DFT results

compound; symmetry; system; theory; electron affinity χ [eV]
orthorhombic ordered NbAs₀.₅P₀.₅; No. 44; (010) face, t_film = 3.4 Å; PBE; 4.82